Simulation summary

rock-salt InN (Fm-3m, no. 225), (001)-plane biaxial strain: +1.5%, cell clamped out of plane / GFN1-xTB (tight binding) / E_strain 6.935 meV/atom / average in-plane stress (tensile positive) 4.492 GPa
B2 CoFe, -3% [110] uniaxial strain, lateral dimensions fixed / GGA-PBE / net spin moment 2.2 μ_B/atom; vs measured: unstrained CoFe (CuZn type, Pm-3m): saturation moment per atom 2.35 μB (0 K, ordered state)
tungsten molybdenum oxide WMo3O12 (Pm, no. 6) / rev-vdW-DF2 / atomic volume 13 A^3/atom
MoVSTe3 (P3m1, no. 156) / r²SCAN+rVV10 / net spin moment 0.2 μ_B/atom
MoReSe3Te (P3m1, no. 156) / r²SCAN (remark: doubtful: it includes the strain energy of another functional's geometry) / formation energy per atom -0.3 eV/atom
W-Cu compound WCu (P4/nmm, no. 129), (100) in-plane biaxial strain of +0.8% / GGA-PBEsol / DOS within ~0.2 eV of EF 0.554 states/eV per atom / average band velocity magnitude at EF 3.863 10⁵ m/s / E_strain 1.550 meV/atom / average in-plane stress (tensile positive) 2.247 GPa
niobium molybdenum arsenide NbMoAs2 (P-6m2, no. 187), under +1.2% shear between [1-100] and [11-20] / GGA-PBEsol / DOS within ~0.2 eV of EF 0.705 states/eV per atom / E_strain 0.480 meV/atom / shear stress 0.796 GPa
sodium palladium fluoride Na2PdF6 (Fm-3m, no. 225) / SevenNet-0+D3(BJ) (machine-learned potential) / atomic volume 14 A^3/atom